{"formula": "substitutional N at the Ta site 1.3 Å below the Al-terminated Al3Ta(110) surface", "case": "off-site relaxation of N", "xc": "rev-vdW-DF2", "height of N above the clean surface's top atoms [Å]": 0.03, "displacement of N from the lattice site [Å]": 1.96, "distance from N to the nearest Al [Å]": 1.84, "Bader charge of N [e]": -2.22, "largest displacement of a host atom [Å]": 0.48}